First-principles data

crystal	space group	system	theory	density of states within about 0.4 eV of the Fermi level [states/eV per atom]
LaYP$_{2}$	R-3m	neutral Va$_{\mathrm{La}}$, 28-atom cell	SG4	0.439
ordered Co$_{6}$Hf$_{0.5}$Ti$_{0.5}$Si$_{4}$	P-6m2	-	AM05	0.676